When the (10-10) surface of Ta5Al3B [P63/mcm] is calculated with the study of adsorption in HSE06 (starting from r2SCAN's structures), the DFT-HSE06 adsorption energy of atomic hydrogen is -0.96 eV, the E_ads of OH (HSE06) is -1.45 eV and the difference in adsorption energy (H minus OH) at the HSE06 level is 0.49 eV. When a neutral Ta monovacancy (V(Ta)) in orthorhombic AuTa5 [Cmmm] is calculated with r²SCAN, the vacancy formation energy of the least electronegative element is 1.95 eV and the change in total supercell magnetisation on introducing a vacancy is 0.00 Bohr magnetons. We ran r²SCAN on Cr3NiP4 [Pm] and found that its B_0 is 111 GPa. When the (11-22) surface plane of hexagonal Ti2Zr [P6/mmm] is calculated with r²SCAN, the surface energy per unit area is 1.92 J/m^2. When monoclinic Cd3S2Te [Cc] is calculated with r2SCAN+rVV10, the V/N is 27.9 Å³/atom. We ran r²SCAN on the (001) surface plane of monoclinic Ag3Ba4In [Pm] and found that its surface energy per unit area is 0.45 J/m^2. We ran r2SCAN+rVV10 on the (112) surface plane of tetragonal Mo2Ta [I4/mmm] and found that its surface energy per unit area is 3.70 J/m^2. We ran GGA-PBEsol on AlC2Zr3 MAX phase and found that its ΔH_f is -0.80 eV per atom.